First-principles data

At the DFT-LDA level, tetragonal Sn5AuIr4 (space group P4/mmm) (remark: doubtful: it includes the strain energy of another functional's geometry) shows an E_form of 0.04 eV per atom.
At the r²SCAN+D3(BJ) level, trigonal V2ZrHfN4 (space group P3m1) (remark: doubtful: it includes the strain energy of another functional's geometry) shows an E_form of -1.17 eV per atom.
According to DFT-LDA, triclinic C12H24P2Te2 (space group P-1) (remark: doubtful: it includes the strain energy of another functional's geometry) has an E_form of -0.15 eV per atom.
At the BEEF-vdW level, Ba3Ta2O3S4 (space group P63) (remark: doubtful: it includes the strain energy of another functional's geometry) shows an E_form of -2.26 eV per atom.
At the HSE06+D3(BJ) level, monoclinic C9H14Cl6N2O4 (space group P21) (remark: doubtful: it includes the strain energy of another functional's geometry) shows an E_form of -0.44 eV per atom.
At the r²SCAN+rVV10 level, hexagonal Al2FeNb6 (space group P-62m) shows an E_form of -0.13 eV per atom.
At the DFT (PBEsol) level, orthorhombic VTi2HfO8 (space group C222) shows an E_form of -3.05 eV per atom.
At the r2SCAN meta-GGA level, monoclinic Ti2SnPb3O9 (space group Pm) shows an E_form of -2.25 eV per atom.
According to HSE06 hybrid DFT, tetragonal Na2KPO4 (space group I-42m) (remark: doubtful: it includes the strain energy of another functional's geometry) has an E_form of -2.31 eV per atom.
At the PET-OMat-S (machine-learned potential) level, SrY4S5 (space group R-3m) shows an E_form of -2.04 eV per atom.
According to PET-MAD-S 1.6 (machine-learned potential), rhombohedral Au4CaSb2 (space group R-3m) has an E_form of -0.30 eV per atom.
According to r²SCAN+rVV10, orthorhombic Ir3SiO8 (space group Immm) has an E_form of -1.40 eV per atom.